Calculated properties

crystal, case, theory, remark, E_vac − E_CBM [eV]
BiSbTe3, freestanding sheet, DFT-PBEsol, -, 4.40
HfZrTiS6, sheet, DFT-PBE, -, 5.47
SnBiSbSe4, sheet, DFT-PBE, doubtful, 4.98
HfSnSeS3, "freestanding sheet, uniaxial strain of +0.8% in the sheet plane, transverse to the shortest primitive vector", revPBE, -, 6.07
BiSbSeTe2, "freestanding sheet, biaxial strain ε∥ = +4%", RPBE, doubtful, 5.00
ordered W0.5Mo0.5Se2, "freestanding sheet, biaxial strain ε∥ = +2%", DFT-PBEsol, -, 4.02
BN, "freestanding sheet, biaxial strain ε∥ = +2%", DFT-PBE, -, 1.40
InSe, freestanding sheet, LAK, -, 4.21